compound & symmetry & system & theory & result & experimental value \\
\hline
K$_{6}$Na$_{3}$Rh$_{2}$O$_{9}$ (potassium sodium rhodium oxide) & P$\bar{1}$ & - & DFT-r2SCAN & density 3.25 g/cm³; energy above competing phases 55 meV/atom; cohesive energy 3.52 eV/atom & - \\
CoPdF$_{6}$ (cobalt palladium fluoride) & R$\bar{3}$ & - & DFT-r2SCAN & density 4.82 g/cm³; energy above competing phases -15 meV/atom; cohesive energy 3.58 eV/atom & - \\
Na2Mg(CO3)2 & R-3 & - & DFT-r2SCAN & density 2.77 g/cm³; energy above competing phases -9 meV/atom; cohesive energy 5.32 eV/atom & density = 2.729 g/cm³ (288 K) \\
VFe$_{2}$B$_{2}$ (vanadium iron boride) & Pmm2 & - & DFT-r2SCAN & density 6.58 g/cm³; energy above competing phases 45 meV/atom; cohesive energy 5.75 eV/atom; states at Fermi level 0.32 per eV per atom & - \\
ScBi intermetallic & P6$_{3}$/mmc & NSP calculation & DFT-r2SCAN & density 7.62 g/cm³; cohesive energy 4.01 eV/atom; states at Fermi level 0.197 per eV per atom & - \\
BiBO$_{3}$ & P6$_{3}$22 & - & r²SCAN+rVV10 & density 6.85 g/cm³; energy above competing phases 47 meV/atom; cohesive energy 5.48 eV/atom & - \\
ordered Cs$_{0.2}$Li$_{0.8}$F & I4$_{1}$/amd & - & r²SCAN+rVV10 & density 3.74 g/cm³; cohesive energy 4.24 eV/atom & - \\
K$_{2}$PdC$_{2}$ (potassium palladium carbide) & P$\bar{3}$m1 & - & DFT-r2SCAN & density 2.91 g/cm³; energy above competing phases -44 meV/atom; cohesive energy 4.27 eV/atom & - \\
LiCl·6H2O & P-4 & - & r²SCAN+D3 & density 1.57 g/cm³ & - \\
MoCoNi intermetallic & Pnma & - & DFT-PBEsol & density 10.02 g/cm³; states at Fermi level 1.17 per eV per atom & - \\
TiO2 & I4132 & - & DFT-PBE & density 1.17 g/cm³; energy above competing phases 179 meV/atom; cohesive energy 6.72 eV/atom & TiO2 (phase not stated): density = 4.26 g/cm³, cohesive energy = 1916 kJ/mol, or 6.6193 eV per atom (atomization enthalpy from thermochemical formation enthalpies) \\
MnO(OH)$_{2}$ & P$\bar{1}$ & - & r²SCAN+U & density 3.50 g/cm³ & MnO(OH)2 (amorphous): density = 2.58 g/cm³ \\